DFT results

formula, symmetry, case, theory, result
AuRb2CsF4, "Imm2, no. 44", -, DFT-r2SCAN, electron band mass 0.82 m₀
SrCs2Se2O8, "R-3m, no. 166", -, AM05, electron band mass 0.50 m₀
SnZnPAs, "R3m, no. 160", -, DFT (LDA), average volume per atom 23.4 Å³ per atom
Rb3CsBr3I, "Amm2, no. 38", -, AM05, electron band mass 0.37 m₀
TiHf2CN2, "I4/mmm, no. 139", -, DFT-HSE06, density of electronic states g(E) within roughly 0.2 eV on either side of the Fermi level 0.222 states/eV per atom
SnPbSi2O8, P2/m, -, PET-OMAD-S+D3(BJ) (machine-learned potential), bulk modulus 226 GPa
Cd8PdNi3, "Pm-3m, no. 221", -, DFT-r2SCAN, computed energy band gap 0.00 eV
Al2CoRh, "Fm-3m, no. 225", -, DFT-HSE06, computed energy band gap 0.00 eV
Ga2Au2YSr, "P-3m1, no. 164", -, BEEF-vdW, E_f -0.72 eV atom⁻¹
In2Ga5P7, I-4m2, -, DFT-HSE06, computed minimum direct band gap 2.096 eV
RuV5Si2, "P-4m2, no. 115", on the lattice of V5RuGe2, r2SCAN+SOC, computed energy band gap 0.00 eV
TaMo5Rh2, P-4m2, on the lattice of TaV5Rh2, DFT-r2SCAN, "mean nearest-neighbour (NN) spacing 2.470 Å; ⟨dNN⟩ (Mo site, 14-fold coordination) 2.803 Å"
SnMn2, "I4/mmm, no. 139", -, PET-OMat-S (machine-learned potential), elastic stiffness constant C11 54.68 GPa; elastic stiffness constant C12 79.65 GPa; elastic stiffness constant C13 27.79 GPa; elastic stiffness constant C33 117.9 GPa; elastic stiffness constant C44 51.91 GPa
Hg3As2Cl2, "P-1, no. 2", -, DFT (LDA), E_f -0.34 eV atom⁻¹
SnGe5, "Imm2, no. 44", +4.5% biaxial strain in the (010) plane, PET-MAD-S 1.6 (machine-learned potential), average volume per atom 26.6 Å³ per atom
MoCaSe4, "I41/a, no. 88", -, DFT-PBEsol, average volume per atom 26.6 Å³ per atom